First-principles data

the gas-phase protolysis SiH(CH3)(NH2)2 + NH3 → SiH(NH2)3 + CH4 was studied in PW6B95-D3(BJ)//ωB97X-D3(BJ), where its reaction enthalpy at 298 K equals -71.3 kJ/mol.
Within PW6B95-D3(BJ)//ωB97X-D3(BJ), the homogeneous gas-phase protolytic reaction between In(CH3)I2 and HI producing InI3 and CH4 is found to have a reaction enthalpy at 298 K of -148.5 kJ/mol.
the gas-phase ligand exchange Rh(EtCp)(CO)2 + Al(CH3)3 → Rh(CH3)(CO)2 + Al(EtCp)(CH3)2 was studied in PW6B95-D3(BJ)//ωB97X-D3(BJ) (remark: not checked against measurements), where its reaction enthalpy at 298 K equals 144.7 kJ/mol.
Within PW6B95-D3(BJ)//ωB97X-D3(BJ), the gas-phase oxidative addition Pt(CH3)2(cod) + Cl2 → Pt(CH3)2(cod)Cl2 (cod: 1,5-cyclooctadiene) (remark: the same calculation in ωB97M-V missed its lab check on transition metals' reaction enthalpies; a species has a lower, rearranged form; a species has a lower isomer) is found to have a reaction enthalpy at 298 K of -163.5 kJ/mol.
the vapor-phase conversion of Pt(CH3)2(CO)2 into Pt(C2H5)(CH3)2I(CO)2 via CH3CH2I oxidative addition was studied in PBE0-D3(BJ)//ωB97X-D3(BJ) (remark: the same calculation in ωB97M-V missed its lab check on transition metals' reaction enthalpies), where its reaction enthalpy at 298 K equals -3.9 kJ/mol.
the gas-phase ligand exchange MoO2Cl2 + BBr3 → MoO2BrCl + BBr2Cl was studied in r2SCAN-D4//ωB97X-D3(BJ) (remark: not checked against measurements), where its reaction enthalpy at 298 K equals -15.2 kJ/mol.
Within PW6B95-D3(BJ)//ωB97X-D3(BJ), the gas-phase abstraction Rh(MeCp)(chd) + F → Rh(cyclo[C(CH2)CHCHCHCH])(chd) + HF (chd: 1,3-cyclohexadiene) (remark: the same calculation in ωB97M-V missed its lab check on transition metals' reaction enthalpies) is found to have a reaction enthalpy at 298 K of -185.4 kJ/mol.
Within ωB97M-V//ωB97X-D3(BJ), the gas-phase oxygen transfer RuCl2(CO)2 + N2O → RuOCl2(CO)2 + N2 (remark: this method missed its lab check on transition metals' reaction enthalpies; spin-contaminated; a ground state's spin is unsure) is found to have a reaction enthalpy at 298 K of -83.1 kJ/mol, a Gibbs energy of reaction at 100 °C and 1 bar of -84.0 kJ/mol, a Gibbs energy of reaction at 200 °C and 1 bar of -84.5 kJ/mol, a Gibbs energy of reaction at 300 °C and 1 bar of -85.2 kJ/mol and a Gibbs energy of reaction at 400 °C and 1 bar of -85.9 kJ/mol.
the homogeneous gas-phase protolytic reaction between Ta(NH2)3F2 and NH3 producing Ta(NH2)4F and HF was studied in PBE0-D3(BJ)//ωB97X-D3(BJ) (remark: the same calculation in ωB97M-V missed its lab check on transition metals' reaction enthalpies), where its reaction enthalpy at 298 K equals 102.4 kJ/mol.
Within RPBE//PBE0-D3(BJ), the gas-phase reaction CH2CCHCHCHCCH → CHCCHCHCHCCH + H is found to have a reaction enthalpy at 298 K of 318.7 kJ/mol.
Within ωB97M-V//ωB97X-D3(BJ), the gas-phase formation of HfH3Cl and BH2Cl from HfH2Cl2 and BH3 via ligand exchange (remark: not checked against measurements) is found to have a reaction enthalpy at 298 K of 117.8 kJ/mol, a Gibbs energy of reaction at 100 °C and 1 bar of 114.0 kJ/mol, a Gibbs energy of reaction at 200 °C and 1 bar of 112.9 kJ/mol, a Gibbs energy of reaction at 300 °C and 1 bar of 111.7 kJ/mol and a Gibbs energy of reaction at 400 °C and 1 bar of 110.4 kJ/mol.
the homogeneous gas-phase protolytic reaction between B(CH3)3 and N2H4 producing B(CH3)2(NHNH2) and CH4 was studied in CCSD(T)//ωB97X-D3(BJ), where its reaction enthalpy at 298 K equals -139.2 kJ/mol.
Within PW6B95-D3(BJ)//ωB97X-D3(BJ), the gas-phase ligand exchange Al(C2H5)(CH3)Cl + Zn(C2H5)2 → Al(C2H5)2Cl + Zn(C2H5)(CH3) (remark: not checked against measurements) is found to have a reaction enthalpy at 298 K of -3.1 kJ/mol.
the gas-phase formation of TaH3Br2 and SiH3Br from TaH2Br3 and SiH4 via ligand exchange was studied in r2SCAN-D4//ωB97X-D3(BJ) (remark: not checked against measurements), where its reaction enthalpy at 298 K equals 80.3 kJ/mol.
Within ωB97M-V//ωB97X-D3(BJ), the gas-phase abstraction TaH3Cp2 + Cl → TaH2Cp2 + HCl (remark: this method missed its lab check on transition metals' reaction enthalpies; strong spin-orbit coupling is left out) is found to have a reaction enthalpy at 298 K of -172.2 kJ/mol, a Gibbs energy of reaction at 100 °C and 1 bar of -183.0 kJ/mol, a Gibbs energy of reaction at 200 °C and 1 bar of -185.9 kJ/mol, a Gibbs energy of reaction at 300 °C and 1 bar of -188.7 kJ/mol and a Gibbs energy of reaction at 400 °C and 1 bar of -191.4 kJ/mol.
the insertion reaction SiHCl3 + GeH2 → GeH3SiCl3 in the gas phase was studied in ωB97M-V//ωB97X-D3(BJ), where its reaction enthalpy at 298 K equals -168.1 kJ/mol, its Gibbs energy of reaction at 100 °C and 1 bar equals -111.1 kJ/mol, its Gibbs energy of reaction at 200 °C and 1 bar equals -95.3 kJ/mol, its Gibbs energy of reaction at 300 °C and 1 bar equals -79.7 kJ/mol and its Gibbs energy of reaction at 400 °C and 1 bar equals -64.1 kJ/mol.